{"compound": "CdIn", "space_group": "P4/nmm", "system": "(110) surface, 6.7 Å film", "method": "PBE+D3", "remark": "doubtful: the k-mesh, or the interpolation on it, may be too coarse", "density of states within about 0.2 eV of the Fermi level [states/eV per atom]": 0.395}
{"compound": "Ag1 Al3 Cu1", "space_group": "P3m1", "system": "(11-20) face, 8.4 Å thick film", "method": "DFT (PBEsol)", "density of states within about 0.2 eV of the Fermi level [states/eV per atom]": 0.334}
{"compound": "molybdenum diboride (MoB2)", "system": "(11-20)-oriented film, thickness ≈ 11 Å, Nb substituted for the outermost Mo", "method": "r2SCAN meta-GGA", "density of states within about 0.2 eV of the Fermi level [states/eV per atom]": 0.414}
{"compound": "Mo1 W1", "space_group": "Imma", "system": "(010) face, 6.7 Å thick film", "method": "DFT-LDA", "density of states within about 0.2 eV of the Fermi level [states/eV per atom]": 0.836}
{"compound": "CsCl-type ScAg", "method": "r2SCAN meta-GGA", "density of states within about 0.2 eV of the Fermi level [states/eV per atom]": 0.734, "mean Fermi velocity [10⁵ m/s]": 5.154}
{"compound": "Al2 Ni1 Rh1", "space_group": "P4/mmm", "method": "r2SCAN meta-GGA", "density of states within about 0.2 eV of the Fermi level [states/eV per atom]": 0.404, "mean Fermi velocity [10⁵ m/s]": 4.734}
{"compound": "Al1 Co1 Mn1 Si1", "space_group": "F-43m", "system": "(110) face, 7.9 Å thick film", "method": "r2SCAN meta-GGA", "remark": "doubtful", "density of states within about 0.2 eV of the Fermi level [states/eV per atom]": 0.950}
{"compound": "Ag1 Th2", "space_group": "I4/mcm", "system": "(101) face, 4.5 Å thick film", "method": "DFT (PBEsol)", "density of states within about 0.2 eV of the Fermi level [states/eV per atom]": 1.301}